DFT results

YScO<sub>3</sub> (P3m1) was studied in HSE06, where its computed minimum direct band gap equals 5.586 eV. Within PBE+D3(BJ), 1T-ZrS2 (P-3m1) (on the lattice of SnS2) is found to have a computed minimum direct band gap of 1.460 eV. Within rigid-ion Morse (force field), Sr<sub>3</sub>TiO<sub>5</sub> (I4/mcm) is found to have a bulk elastic modulus of 62 GPa. TiNb<sub>3</sub>Al<sub>2</sub>C<sub>2</sub> (P-3m1) (-2% (0001) biaxial strain) was studied in PBE, where its mean atomic volume equals 14.1 Å^3/atom. Within PBE, SnGe2Si3N8 (Pm) is found to have an electron band mass of 0.37 m_0. Within PBEsol, MnSiN<sub>2</sub> (Cm) (-3% uniaxial strain parallel to [001]) is found to have a maximum first-shell bond length around silicon of 1.756 Å and an average Poisson strain of 0.664 %. Within PBEsol, AgAlS<sub>2</sub> (P3m1) is found to have a softest optical mode frequency at q = 0 (negative if unstable) of 46.58 cm^-1, an average high-frequency dielectric constant of 8.032 and a polarization-averaged long-wavelength refractive index of 2.834. Experiment gives AgAlS2 (chalcopyrite, I-42d) a refractive index of 2.3. Within r²SCAN, CuZnSTe (R3m) is found to have a mean atomic volume of 22.1 Å^3/atom. Within LDA, Cs<sub>3</sub>AgO (P6<sub>3</sub>/mmc) (-2% (10-10) biaxial strain) is found to have a computed minimum direct band gap of 1.196 eV. LuBiAl<sub>2</sub>O<sub>6</sub> (Fm-3m) (P = 6 GPa) was studied in PBEsol, where its mean atomic volume equals 9.9 Å^3/atom. ordered Zr<sub>0.25</sub>Ti<sub>0.75</sub>O<sub>2</sub> (P2/m) (-1% (010) biaxial strain) was studied in PBEsol (remark: without LO-TO splitting), where its maximum zone-center phonon frequency (no LO-TO splitting) equals 808 cm^-1. Within PBE+D3(BJ), ordered W<sub>0.5</sub>Mo<sub>0.5</sub>Se<sub>2</sub> (P-6m2) is found to have a length of lattice vector a of 3.279 Å, a length of lattice vector c of 12.76 Å, a volumetric mass density of 8.325 g cm⁻³, an average nearest-neighbor distance of 2.532 Å, a shortest bond length from W to its first coordination sphere of 2.536 Å and a maximum first-shell bond length around tungsten of 2.536 Å. NiAs-type SnCu was studied in LDA, where its electronic DOS in a window of about ±0.2 eV centered on the Fermi energy equals 0.313 states/eV per atom and its average band velocity magnitude at E<sub>F</sub> equals 11.97 10⁵ m/s. ordered AlP<sub>0.5</sub>As<sub>0.5</sub> (R3m) (+1% (0001) biaxial strain) was studied in PBEsol, where its length of lattice vector a equals 3.981 Å, its length of lattice vector c equals 19.21 Å, its volumetric mass density equals 3.020 g cm⁻³, its average nearest-neighbor distance equals 2.401 Å, its shortest bond length from As to its first coordination sphere equals 2.447 Å and its maximum first-shell bond length around arsenic equals 2.458 Å. Within r2SCAN+D3(BJ), ordered Hf<sub>0.75</sub>Zr<sub>0.25</sub>Se<sub>2</sub> (C2/m) (+1% (100) biaxial strain) is found to have a mean atomic volume of 25.6 Å^3/atom. CdGe<sub>2</sub>I<sub>6</sub> (P-3m1) was studied in rev-vdW-DF2, where its mean atomic volume equals 35.9 Å^3/atom.